orthorhombic Sc5TiCu6 (space group Immm) | r²SCAN | reflectance trough wavelength 490 nm | dip reflectivity R_dip 33 %
trigonal Sr2In7 (space group P-3m1) | r²SCAN | reflectance trough wavelength 480 nm | dip reflectivity R_dip 63 %
monoclinic Y4GaTe2Se (space group P2/m) | r2SCAN+rVV10 | reflectance trough wavelength 400 nm | dip reflectivity R_dip 27 %
monoclinic Ca3ScHf2As6 (space group C2/m) | r²SCAN | reflectance trough wavelength 410 nm | dip reflectivity R_dip 26 %
monoclinic Ba2Ca3Pt2 (space group C2/m) | r²SCAN | reflectance trough wavelength 440 nm | dip reflectivity R_dip 30 %
cubic YAu3 (space group Pm-3n) | r²SCAN | reflectance trough wavelength 510 nm | dip reflectivity R_dip 51 %
tetragonal YTiTaIr2 (space group I-4m2) | r²SCAN | reflectance trough wavelength 400 nm | dip reflectivity R_dip 39 %
Mg3Ru2CuSn3 (space group P-62m) | r²SCAN | reflectance trough wavelength 550 nm | dip reflectivity R_dip 43 %
hexagonal CaMgCu (space group P-62m) | r²SCAN | reflectance trough wavelength 400 nm | dip reflectivity R_dip 54 %
tetragonal CaPd5Bi2 (space group I4/mmm) | r²SCAN | reflectance trough wavelength 720 nm | dip reflectivity R_dip 60 %
tetragonal Sc4CoIn3 (space group P4/mmm) | r²SCAN | reflectance trough wavelength 620 nm | dip reflectivity R_dip 47 %
tetragonal BaSrRu2Si2 (space group P4mm) | r2SCAN+rVV10 | reflectance trough wavelength 700 nm | dip reflectivity R_dip 26 %
orthorhombic CsYbAlSe3 (space group Cmcm) | r2SCAN+rVV10 | reflectance trough wavelength 660 nm | dip reflectivity R_dip 15 %
rhombohedral Sc5Hf3N8 (space group R-3m) | r²SCAN | reflectance trough wavelength 530 nm | dip reflectivity R_dip 1 %
tetragonal Ca3InSn2 (space group P4/mmm) | r²SCAN | reflectance trough wavelength 440 nm | dip reflectivity R_dip 41 %
tetragonal ScMgSn4 (space group I4/mcm) | r²SCAN | reflectance trough wavelength 510 nm | dip reflectivity R_dip 56 %